Calculated properties

When DyFe2PaO8 (space group I-4m2) is calculated with r2SCAN+U (remark: 4f levels left out), the ΔHf (incl. SOC) is -2.591 eV per atom.

We ran r2SCAN with HSE06 band edges on the Hf_Ta defect in anosovite-type Ta₃N₅ (site 4c at 0 0.2 0.25, in equilibrium with the phases into which the crystal would decompose) and found that its formation energy (EF = Eg/2) is 0.72 eV.

We ran r²SCAN on BaGdO₃ (space group R-3c) and found that its quadratic spin-wave dispersion coefficient is 247 meV Å² and its Aex is 7.1 pJ/m.

When Eu₃BiV₄O₁₆ (space group C222) is calculated with r²SCAN, the average Bader volume of Eu is 14.5 Å3, the average Bader volume of Bi is 16.0 Å3, the average Bader volume of V is 7.5 Å3 and the average Bader volume of O is 15.4 Å3.

When Sc₅Pd₂Au (space group I4/mcm) is calculated with r²SCAN, the main component Vzz of the EFG tensor at Au is 11.9 ×10²¹ V/m² and the EFG asymmetry (Au) is 0.00.

We ran r2SCAN+rVV10 on recoil-free γ-ray resonance absorption by gold-197 in KAuSe₅ (space group Ibam) and found that its nuclear quadrupole splitting of Au is -4.54 mm/s, its main component Vzz of the EFG tensor at Au is -42.7 ×10²¹ V/m² and its EFG asymmetry (Au) is 0.07.

When Tb3Mn2C6 (space group P63/m) is calculated with r²SCAN, the quadratic spin-wave dispersion coefficient is 901 meV Å² and the Aex is 7.4 pJ/m.

We ran r2SCAN with HSE06 band edges on the Ho_La defect in La₃CoWO₆S₃ (space group P6₃/m) (in the growth that favours it most) and found that its formation energy (EF = Eg/2) is 0.68 eV.